First-principles data

* initially clean Al(110) after adsorption of 17.8 O atoms per nm², 0.90 nm² cell: r2SCAN+rVV10 (remark: a rebuilt layer, which a real surface needn't reach) average Bader atomic charge before the modification, for lifted surface Al bonded to 4 of the added O -0.04 e, mean length before the modification step of the back bonds to aluminum that remain intact, at a lifted surface aluminum atom bonded to 4 of the added oxygen atoms 2.796 Å, mean length after the modification step of the back bonds to aluminum that remain intact, at a lifted surface aluminum atom bonded to 4 of the added oxygen atoms 2.890 Å
* initially adsorbate-free β-Ga2O3(010) surface in a rearranged configuration, at an adsorbed HCl loading of 15.3/nm², 1.37 nm² cell: r2SCAN+rVV10 (remark: a rebuilt layer, which a real surface needn't reach) pre-modification mean Bader charge of surface O that becomes bonded to 1 added H -1.28 e, mean net atomic charge (Bader) after modification, surface O with 1 added H neighbours -1.28 e, starting mean length of the surviving O–Ga back bonds at surface O to which 1 added H will be bonded 1.911 Å, average backbond length to Ga after the modification for surface O bound to 1 of the added H (intact backbonds only) 1.935 Å
* initially clean Cu(110) after adsorption of 8.4 I atoms per nm², 0.72 nm² cell: r2SCAN+rVV10 (remark: a rebuilt layer, which a real surface needn't reach) pre-modification mean Bader charge of surface Cu that becomes bonded to 1 added I -0.01 e, mean net atomic charge (Bader) after modification, surface Cu with 1 added I neighbours 0.08 e, starting mean length of the surviving Cu–Cu back bonds at surface Cu to which 1 added I will be bonded 2.499 Å, mean Cu–Cu back-bond length after modification, intact back bonds of surface Cu bonded to 1 added I 2.515 Å
* rearranged, fluorinated (110) surface of rutile TiO2 with terminal and bridging fluorine, after adsorbing 1.7 molecules of HF per square nanometer, 1.15 nm² cell: r2SCAN+rVV10 (remark: a rebuilt layer, which a real surface needn't reach; sensitive to the slab's thickness) pre-modification mean Bader charge of surface Ti that becomes bonded to 1 added F 2.36 e, mean net atomic charge (Bader) after modification, surface Ti with 1 added F neighbours 2.39 e, pre-modification mean length of intact back-bonds to F and O at surface Ti sites that receive 1 added F 2.009 Å, modified-surface average length of uncleaved back bonds to fluorine and oxygen, for surface titanium bound to 1 of the introduced fluorine atoms 1.947 Å
* GaN(0001) surface precovered with 3/4 ML OH and 1/4 ML H2O atop Ga, with 7.6 HF per nm² then adsorbed, 1.05 nm² cell: r2SCAN+rVV10 (remark: a rebuilt layer, which a real surface needn't reach; the polar slab has an unscreened field; the starting surface has a lower form) average Bader atomic charge before the modification, for lifted surface Ga bonded to 4 of the added F 1.74 e, Bader charge after modification (mean), lifted surface Ga bonded to 4 added F 2.16 e
* α-quartz SiO2(0001) after exchange of 1.4 O/nm² for Cl at a Cl:O ratio of 2:1, starting from the bare siloxane termination, 1.44 nm² cell: r2SCAN+rVV10 (remark: a rebuilt layer, which a real surface needn't reach) average Bader atomic charge before the modification, for lifted surface Si bonded to 2 of the added Cl 3.35 e, Bader charge after modification (mean), lifted surface Si bonded to 2 added Cl 3.22 e, average length of the intact Si–O back bonds before surface modification (lifted surface Si bonded to 2 added Cl) 1.605 Å, average length of the remaining back bonds to O on the modified surface, for lifted surface Si binding 2 added Cl 1.610 Å
* (-111) surface of monoclinic HfO2, bare at first, after ligand exchange of 0.8 O per nm² at a ratio of 2 F per O, 1.31 nm² cell: r2SCAN+rVV10 pre-modification mean Bader charge of surface Hf that becomes bonded to 1 added F 2.69 e, mean net atomic charge (Bader) after modification, surface Hf with 1 added F neighbours 2.74 e, starting mean length of the surviving Hf–O back bonds at surface Hf to which 1 added F will be bonded 2.158 Å, average backbond length to O after the modification for surface Hf bound to 1 of the added F (intact backbonds only) 2.141 Å
* initially clean α-Al2O3(0001) surface after adsorption of 2.9 HBr molecules per nm², 1.37 nm² cell: r2SCAN+rVV10 pre-modification mean Bader charge of surface O that becomes bonded to 1 added H -1.71 e, mean net atomic charge (Bader) after modification, surface O with 1 added H neighbours -1.53 e, starting mean length of the surviving O–Al back bonds at surface O to which 1 added H will be bonded 1.791 Å, average backbond length to Al after the modification for surface O bound to 1 of the added H (intact backbonds only) 1.961 Å